Within r2SCAN+rVV10, BaGeP in Pmma is found to have a formation energy of -0.77 eV/atom.

Within r2SCAN+rVV10, SnNa2SiS4 in Pmn2_1 is found to have an energy above hull of 47 meV/atom, a cohesive energy of 3.83 eV/atom, a density of 2.78 g/cm³ and a formation energy with spin-orbit coupling of -0.975 eV/atom.

MoZnBa2N4 in Pmmn was studied in r2SCAN, where its mean Bader basin volume (Ba) equals 24.4 Å³, its mean Bader basin volume (Zn) equals 12.6 Å³, its mean Bader basin volume (Mo) equals 12.0 Å³ and its mean Bader basin volume (N) equals 16.4 Å³.

Sn2PaNa3Te6 in C2/m was studied in r2SCAN+rVV10, where its hole mass (along a) equals 0.36 m_e, its hole mass (along b) equals 0.51 m_e and its hole mass (normal to the ab plane) equals 2.8 m_e.

SnBa2 in Fm-3m was studied in r2SCAN, where its nearest neighbours (Ba–Sn) equals 3.65 Å.

C5H9LiO2 in P2_1/c was studied in r2SCAN+rVV10, where its elastic constant (C11) equals 24.0 GPa, its elastic constant (C12) equals 9.5 GPa, its elastic constant (C13) equals 10.5 GPa, its elastic constant (C22) equals 25.7 GPa, its elastic constant (C23) equals 8.4 GPa and its elastic constant (C33) equals 15.4 GPa.

HfTiIrCu in F-43m was studied in r2SCAN, where its states at the Fermi level per eV per atom of its element (Hf 5d) equals 0.71, its states at the Fermi level per eV per atom of its element (Ti 3d) equals 1.54, its states at the Fermi level per eV per atom of its element (Ir 5d) equals 0.37 and its states at the Fermi level per eV per atom of its element (Cu 3d) equals 0.19.

Pu2YF8 in C2/m was studied in HSE06, where its calculated band gap equals 0.00 eV.

Within r2SCAN+U, Mn5La4Si4O22 in C2/m is found to have a largest spin moment within a sphere of 4.23 μB.

LiRhC2O6 in R-3 was studied in r2SCAN, where its mean Bader basin volume (Li) equals 3.1 Å³, its mean Bader basin volume (Rh) equals 11.7 Å³, its mean Bader basin volume (C) equals 2.8 Å³ and its mean Bader basin volume (O) equals 11.8 Å³.

Within r2SCAN+U, WAl2MnO8 in Cmmm is found to have an elastic constant (C44) of 148 GPa, an elastic constant (C55) of 146 GPa and an elastic constant (C66) of 59.0 GPa.

IrPSe in P213 was studied in r2SCAN, where its bulk modulus equals 187 GPa.